Within r²SCAN, LiLaCdSbAs in Pmmm (2 + 2 superlattice) is found to have a mean distance from Sb to its 5 nearest neighbours of 2.886 Å.